Calculated properties

According to LAK on r2SCAN geometries, an O atom (bonded to 3 Ga; 3.21 Å from the defect) at an O vacancy with one H 2.2 Å away (charge -1; as H on metal; the missing O was bonded to 2 Ga and 1 Zn; the metals nearest to the vacant site are Ga at 1.4 Å, Ga at 1.6 Å, Zn at 2.4 Å, Ga at 2.7 Å and Zn at 3.1 Å) in amorphous Ga-Zn oxide (Ga:Zn = 5:1) (remark: such values missed their lab check; a learned potential made the glass; metals trap two of the electrons) has a quadrupole coupling C_Q of ¹⁷O of 4.73 MHz.